Calculated properties

formula, case, functional, remark, "C 1s BE (vs. E_vac of the adsorbate-free surface, one-point calibration to experiment) [eV]"
"hydroxylated monoclinic HfO₂(1̄11) slab carrying 2.3 terminal OH groups, 2.3 bridging OH groups and 2.3 H₂O molecules per square nanometer of surface", "C atom (in C2H6Al; bonded to 3 H and Al; C-Al 1.98 Å) of the adsorbed product of the step O-H* + AlMe3 → O-AlMe2* + CH4, surface coverage 0.76 nm⁻²", PBEsol ΔSCF on r2SCAN+rVV10 geometries, "its lab check passed, but had no case like this; the product may have lower forms", 288.23
"SiO₂(101) (α-cristobalite, single SiOH: 4.9 nm⁻²)", "C atom (in C12H21O5Ti; bonded to 3 H and C; C-C 1.51 Å; one of 4 alike) of the adsorbed product of the step O-Ti(C5Me5)(OMe)2* + O3 → O-Ti(OMe)2(C5Me5O3)* (earlier: Ti(C5Me5)(OMe)3 binds at O-H and loses OMe as MeOH), surface coverage 0.61 nm⁻²", r2SCAN ΔSCF on r2SCAN+rVV10 geometries, "its lab check passed, but had no case like this; the product may have lower forms", 290.24